Calculated properties

trifluoroacetylacetone (enol) adsorbed on bare monoclinic HfO2(-111) (associative (non-dissociative) adsorption at 0.76 nm⁻²) was studied in rev-vdW-DF2//r²SCAN+rVV10 (remark: not checked against measurements; at best metastable, as a reacted form is lower in r2SCAN+rVV10), where its E_slab+ads − E_slab − E_ads,free equals -1.77 eV.
Within r²SCAN+rVV10//rev-vdW-DF2, NO* on cod-precovered Ru(0001) (1.3 cod/nm²) (1.59 nm² cell, cod: 1,5-cyclooctadiene) (remark: the same calculation in rev-vdW-DF2 missed its lab check on clean surfaces) is found to have a chemisorption or physisorption energy (negative if bound) of -3.03 eV.
H2 adsorbed on Rh(211) precovered with 2.2 (MeCp) per nm² (1.78 nm² cell) was studied in r²SCAN+rVV10//rev-vdW-DF2 (remark: the same calculation in rev-vdW-DF2 missed its lab check on clean surfaces; an adsorbed state may be short-lived; it may split as it lands; the slab's lower magnetic state isn't used), where its chemisorption or physisorption energy (negative if bound) equals -0.55 eV.
RuO4/hydroxylated bixbyite In2O3(111), bridging OH density 3.4 nm⁻² (associative (non-dissociative) adsorption at 0.56 nm⁻²) was studied in rev-vdW-DF2//r²SCAN+rVV10 (remark: not checked against measurements), where its E_slab+ads − E_slab − E_ads,free equals -0.74 eV.
adsorbed I atom on CO-precovered Ir(111), CO precoverage 7.8 × 10¹⁴ cm⁻² (supercell area of 1.03 nm²) was studied in rev-vdW-DF2 (remark: this method missed its lab check on clean surfaces; the layer rearranges into a higher form than its reference, and a lower one may exist), where its chemisorption or physisorption energy (negative if bound) equals -2.72 eV and its adsorption energy difference from the bare surface (positive if weaker) equals 0.41 eV.
Within vdW-DF2, adsorbed MeCpPtMe3 on an adsorbate-free Pd(111) surface (associative (non-dissociative) adsorption at 0.95 nm⁻²) (remark: the same calculation in r2SCAN+rVV10 missed its lab check) is found to have an E_slab+ads − E_slab − E_ads,free of -0.82 eV.
Si2Cl6 adsorbed on Si-terminated tetragonal MoSi2(112) precovered with 3.0 (Cp) per nm² (1.65 nm² cell) was studied in RPBE//rev-vdW-DF2 (remark: the same calculation in rev-vdW-DF2 missed its lab check on clean surfaces; the search may have missed a lower arrangement of the layer), where its chemisorption or physisorption energy (negative if bound) equals 0.43 eV.
Within rev-vdW-DF2//r²SCAN+rVV10, Sn(NMe2)4 adsorbed on Ge(100)-(2×1), with one OH and one H on each dimer, and every OH on the same side of the row (associative (non-dissociative) adsorption at 0.78 nm⁻²) (remark: not checked against measurements; at best metastable, as a reacted form is lower in r2SCAN+rVV10) is found to have an E_slab+ads − E_slab − E_ads,free of -1.00 eV.